According to rev-vdW-DF2, subsurface interstitial S under the Rh(110) surface (1.6 S atoms/nm², most stable site 2.15 to 4.3 Å deep) (remark: metastable, as a structure with a displaced host atom lies lower) has a height h of S above the top atoms of the bare surface of -3.79 Å, a shortest d(S–Rh) of 2.13 Å and a Bader net atomic charge Q(S) of -0.12 e.
According to rev-vdW-DF2, atomic sulfur on Pd(100) (1.6 S atoms/nm², most stable site) has a height h of S above the top atoms of the bare surface of 1.24 Å, a shortest d(S–Pd) of 2.31 Å and a Bader net atomic charge Q(S) of -0.16 e.